Simulation summary

reaction Ni(tmeda)* → Ni(CH3N(CH3)CH2CHN(CH3)CH3)* + H* on Al/Ni-terminated NiAl(110), tmeda: tetramethylethylenediamine by rev-vdW-DF2 (remark: this method missed its lab check; the barrier may be too low, as DFT didn't follow the whole path) -> forward barrier E_a,fwd, referenced to the adsorbed reactant 1.14 eV
OH-terminated amorphous HfO2 (6.7 OH nm⁻²), reaction O-H* + benzaldehyde → O-(benzaldehyde·H)*, 1.19 nm² cell, gas at 10 Pa by transition-state theory on rev-vdW-DF2//r²SCAN+rVV10 (remark: this method missed its lab check on sticking probabilities; one patch of a glass that a learned potential made; with estimated vibrations) -> log10 of the rate constant from the adsorbed state in s⁻¹ at 250 °C 2.1
low-density amorphous structure of InGaZnO4 at 5.24 grams per cubic centimetre, O atom (bonded to 1 In and 2 Ga at 1.82 to 2.07 Å), defect-free, quenched sample 5 by DFT (r2SCAN) (remark: such values missed their lab check; a learned potential made the glass) -> C_Q(¹⁷O) 5.79 MHz, electric-field-gradient (EFG) asymmetry η 0.32
uncovered Ru(0001) surface, etch step SF6(g) → 3 F (each on 1 Ru) + SF3 (near the surface, with no covalent bond to it), where the SF3 is held as a cation (SF6 breaking its S-F bond), 1.01 nm² cell by transition-state theory on RPBE//r²SCAN+rVV10 (remark: not checked against measurements) -> lg(r/s⁻¹) per free surface site at 250 °C, starting from the gas at a pressure of 1 Torr -2.5, lg(r/s⁻¹) per free surface site at 600 °C, starting from the gas at a pressure of 1 Torr 0.2
OH-terminated amorphous SiO2 (4.1 OH nm⁻²), reaction O-H* + AlMe2(OiPr) → O-AlMe(OiPr)* + CH4 (AlMe2(OiPr) = isopropoxodimethylaluminium) at a full inhibitor layer of bis(dimethylamino)dimethylsilane (bound by SiMe2(NMe2)2 + H* → SiC4H12N* + C2H7N; 2.1 per nm²), 1.45 nm² cell, gas at 10 Pa by transition-state theory on ωB97M-V//r²SCAN+rVV10 (remark: not checked against measurements; one patch of a glass that a learned potential made; the slab has a lower form; with estimated vibrations) -> log10 of the rate constant from the adsorbed state in s⁻¹ at 250 °C 1.5
bare Si(100), with buckled dimers (p(2×2)), reaction SiMe3(NMe2) → SiMe3* + NMe2* (dissociative adsorption), 1.18 nm² cell by r²SCAN+rVV10 -> d(Si–Si) at the TS (bond formed) 2.66 Å, transition-state interatomic distance of the N–Si bond made in the reaction 1.85 Å, TS bond length of the Si–N bond that is cleaved 2.32 Å, lower bound on the imaginary frequency of the transition state 147 cm-1
the aqueous equilibrium [Ta(C3H2O4)(OH)3(H2O)] ⇌ [TaO(C3H2O4)(OH)2(H2O)]⁻ + H⁺, ligand, in any protonation state: malonate by ωB97M-V/SMD//B3LYP-D4 with no outer waters and a literature proton hydration energy (remark: this method missed its lab check; the method's mean absolute error on like measurements is 4.1 log units) -> acid ionization constant (pK_a) at 25 °C 0.9, standard Gibbs energy of reaction (Δ_rG°) at 25 °C 5.2 kJ mol⁻¹
crystalline NiCl2 (R-3m), etch reaction NiCl2(s) + 2 PMe3(g) → NiCl2(PMe3)2(g) by rev-vdW-DF2//r²SCAN+rVV10 (remark: only r2SCAN+rVV10 has a lab check's verdict; another spin state is close in energy) -> overall ΔE per removed atom -1.44 eV
La_Hf point defect in Pca21-Hf0.5Zr0.5O2, located at the 90° domain wall (head-to-tail configuration, wall plane (011)), a twin that exchanges b and c, by the operation (a,c,b), cations ordered in planes that alternate along a, charge -1, defect at (0, 0, 0) of the non-polar parent's cell, one defect per 75 Å² of wall by r²SCAN+rVV10 (remark: not checked against measurements; the periodic cell distorts the wall's potential step; uncorrected for its images' field, which can attract the wall) -> magnitude of ΔE between the domains on either side of the wall 0.000 eV
amorphous Ta2O5 with 4.7 OH per nm², (cyclopentadienyl)trimethoxohafnium adsorbed, 1.27 nm² cell by optB88-vdW//r²SCAN+rVV10 (remark: not checked against measurements; includes a rearrangement of the surface; one patch of a glass that a learned potential made; the slab has a lower form) -> E_ads of the molecule (negative = bound) -2.19 eV
wurtzite GaN with Sr on 12.5% of the cation sites and Zr on 12.5% of the cation sites, stress-free, one quasi-random Ga36Sr6Zr6N48 cell by r²SCAN+rVV10 (remark: not checked against measurements) -> kt² 3.0 %
TiN(111), with a full layer of O in the places of the next N, and H on one O in three, carrying the product of O-H* + MoO2Cl2 → O-MoO2Cl* + HCl, reaction MoO2Cl* + H2 → (MoO2Cl·H2)* (with its H-H bond parted), 0.93 nm² cell, gas at 10 Pa by transition-state theory on rev-vdW-DF2//r²SCAN+rVV10 (remark: not checked against measurements; includes a surface proton's move; other bonds change too; with estimated vibrations) -> log10 of the rate constant from the adsorbed state in s⁻¹ at 250 °C -7.2
gaseous SeF4, name: selenium tetrafluoride by ωB97M-V without VV10//ωB97X-D3(BJ) -> μ 1.91 D
a-InGaZnO (In:Ga:Zn = 2:2:1), O atom (bonded to 1 In, 1 Ga and 3 Zn; to 1 Ga and 2 Zn without the defect; 2.56 Å from the defect) at interstitial H (charge -1; as H on metal; nearest metals Zn at 1.7 Å, Ga at 1.7 Å, Ga at 3.1 Å, Ga at 3.4 Å and Zn at 3.5 Å) by LAK on r²SCAN geometries (remark: such values missed their lab check; a learned potential made the glass; usually not the lowest form at this charge) -> C_Q(¹⁷O) 1.91 MHz
pair of neutral Sc and Ag atoms in vacuum, lowest electronic state found, head-on collision, by centre-of-mass energy by scalar-relativistic ωB97M-V (remark: not checked against measurements) -> apsis of the collision at 1000 eV 0.596 Å, apsis of the collision at 3000 eV 0.4079 Å
bare (111)-oriented rhodium surface, Cl atom (bonded to Al, and to Rh of the surface) of intact adsorbed AlMe2Cl, coverage 1.01 per nm² by r²SCAN on r²SCAN+rVV10 geometries (remark: partly dissociated, with a bond stretched by over 18%; at best metastable, as a reacted form is lower) -> ground-state QTAIM charge of Cl -0.68 e, atoms-in-molecules (AIM) charge on Cl with the core vacancy present and its charge counted -0.09 e, extra electrons in the adsorbate's Bader volumes with the core hole relative to the ground state (overestimate of charge transfer) 0.52
orthorhombic rhodium silicide (Pnma), Va_{Rh} by r²SCAN + transition-state theory with r²SCAN vibrations (remark: this method missed its lab check on diffusion in compounds; a lower path may exist) -> log10 of the defect diffusion coefficient along the b axis in cm²/s at 300 °C -25.0
SiHF2* → SiHF* + F* on the Ni/Si-terminated NiSi(010) surface (lattice parameters b < a < c) by optB88-vdW//rev-vdW-DF2 (remark: the same calculation in rev-vdW-DF2 missed its lab check) -> forward barrier E_a,fwd, referenced to the adsorbed reactant 0.24 eV
O in-diffusion at θ-CuAl2(001) (Al termination), the most weakly bound atom of an adsorbed layer of 9.6 O atoms/nm² (7 per cell), with the others left on the surface, from its most stable site up to 2.15 Å deep to that 2.15 to 5 Å deep by RPBE on rescaled rev-vdW-DF2 geometries (remark: not checked against measurements; the layer reconstructs the surface, and other reconstructions may be lower; a host atom moved far off its site; a whole plane shifted sideways, so it may depend on the slab's size) -> E_a (overall, without ZPE) 1.10 eV
cubic cobalt disilicide (Fm-3m), Mn_{Co}, rich limits set by the pure elements or spontaneous vacancies, ignoring other compounds by PBEsol on r²SCAN geometries (remark: not checked against measurements) -> Mn impurity formation energy in the Co-rich limit, referenced to bulk Mn 1.51 eV, Mn impurity formation energy in the Si-rich limit, referenced to bulk Mn -0.23 eV
orthorhombic zirconium disilicide (Cmcm), Zr_{i} by DFT (r2SCAN) (remark: a host atom left its site as it relaxed) -> relaxation volume V_rel calculated with a supercell of 216 lattice sites 27.8 Å3, d_min(defect–Si) 2.68 Å, Bader charge of the Zr defect atom 0.94 e
clean α-Al2O3(0001) surface, ordered monolayer of the sulfonic acid C8H18O3S (R-SO3H → RSO3* + H*, R = octyl, H* on a surface anion), 3.41 molecules per nm², 2 per cell by r²SCAN+rVV10 on rev-vdW-DF2 geometries (remark: this kind of calculation missed its lab check; such changes were mostly too negative) -> change in work function after coating, taken as the vacuum-level step with band bending neglected 0.04 eV
hexagonal gallium nitride (P6_3mc), wurtzite structure, in uniaxial strain normal to (0001), lateral lattice held by DFT (r2SCAN) -> energy relative to the unstrained structure at 1.2% tensile strain 1.9 meV per atom, energy relative to the unstrained structure at 3% tensile strain 12.2 meV per atom, energy relative to the unstrained structure at 6% tensile strain 47.1 meV per atom, energy relative to the unstrained structure at 9% tensile strain 100.6 meV per atom, energy relative to the unstrained structure at 12% tensile strain 166.9 meV per atom, energy relative to the unstrained structure at 13% tensile strain 189.6 meV per atom
amorphous oxide of In and Zn in the atomic ratio 1:5, Zn atom (bonded to 4 O at 1.95 to 2.01 Å), defect-free, quenched sample 2 by HSE06 on r²SCAN geometries (remark: such values missed their lab check; a learned potential made the glass; the sign means little, as η is near 1) -> ⁶⁷Zn quadrupole coupling constant (C_Q) -18.6 MHz
pair of neutral Ca and Lu atoms in vacuum, lowest electronic state found, relative to the separate atoms by scalar-relativistic LDA (remark: not checked against measurements) -> energy relative to the separated atoms at R = 1.3 Å 38.91 eV, energy relative to the separated atoms at R = 1.4 Å 26.16 eV, energy relative to the separated atoms at R = 1.5 Å 17.65 eV, energy relative to the separated atoms at R = 1.6 Å 11.95 eV, energy relative to the separated atoms at R = 1.8 Å 5.648 eV, energy relative to the separated atoms at R = 2 Å 2.594 eV
amorphous Si3N4 with surface densities of 4.3 NH2 and 4.3 NH per nm², reaction [C2F3O2]* + Ru(tmm)(CO)3 → [C2F3O2]Ru(tmm)(CO)2* + CO (Ru(tmm)(CO)3 = tricarbonyl(trimethylenemethane)ruthenium) at a full inhibitor layer of CF3COOH (bound by CF3COOH + NH2* → C2O2F3* + NH3; 3.4 per nm²), 1.16 nm² cell by r²SCAN+rVV10 (remark: an unconfirmed saddle; one patch of a glass that a learned potential made; the slab has a lower form) -> Bader partial charge on the reacting O atom in the transition-state structure -1.19 e, Bader partial charge on the reacting Ru atom in the transition-state structure 0.86 e, Bader partial charge on the reacting C atom in the transition-state structure 1.17 e
zinc-blende GeSi, P_{Si}-F_{i}, an ordered alloy, charge 0, atom: Ge with 3 Si at 2.41 to 2.43 Å, 1 P at 2.44 Å and 1 F at 2.94 Å, 2.4 Å from the defect by r²SCAN ΔSCF (remark: such values missed their lab check; one k-point can split like atoms by about 0.3 eV) -> change in germanium 2p binding energy from its perfect-crystal value 0.39 eV, initial-state component of the germanium 2p XPS chemical shift, referenced to the defect-free host 0.37 eV, screening contribution to the Ge 2p binding-energy shift with respect to the pristine crystal 0.02 eV
solid Hf(C7H13N2)2(NMe2)2 (C7H13N2 has SMILES CN=C(C)C=C(C)[N-]C), molecular crystal, space group P21/c, 4 formula units per primitive cell, hypothetical packing copied from the Zr analogue by r²SCAN+rVV10//rev-vdW-DF2 (remark: the same calculation in rev-vdW-DF2 missed its lab check on differences between like compounds) -> static-lattice sublimation energy 143.7 kJ mol⁻¹, ΔH_sub(298 K) estimated as ΔE_static − 2RT 138.8 kJ mol⁻¹
gas-phase reaction GaMe2(iBu) → GaMe2 + iBu by PBE0-D3(BJ) -> reactant Ga-C distance to the leaving group 1.972 Å, total Mayer-Wiberg bond order to the leaving ligand 0.85, relaxed force constant of the cleaved bond, before cleavage 219 N/m, Bader charge of the leaving ligand in the reactant -0.42 e, electronic bond dissociation energy without fragment relaxation 340 kJ mol⁻¹
polar orthorhombic (Pca21) ZrO2 with Ba on 3.12% of the cation sites and compensating vacancies on 1.56% of the O sites, (111) film at +1% biaxial strain, one quasi-random Zr31BaO63 cell, uniform polarization reversal with the polar and spacer layers swapping roles by r²SCAN+rVV10 -> V_TS per cation 34.56 Å3, theoretical energy band gap (at the transition state) 4.26 eV
the reaction OSiO* → SiO* + O* on Ir(111) by RPBE//rev-vdW-DF2 (remark: not checked against measurements) -> surface reaction energy ΔE, each adsorbate in its own cell 0.06 eV
dissociation of adsorbed Al(N(CH3)2)I into adsorbed AlI and N(CH3)2 on Al-terminated Al3Ti(110) by harmonic transition-state theory on rev-vdW-DF2 (remark: this method missed its lab check on barriers) -> log10 k_fwd (s⁻¹) at 200 °C 3.0, log10 k_fwd (s⁻¹) at 300 °C 4.8, log10 k_fwd (s⁻¹) at 400 °C 6.1, log₁₀(k_−1/s⁻¹), reverse step, per site with θ = 1 for each reacting adsorbate, T = 300 °C 8.6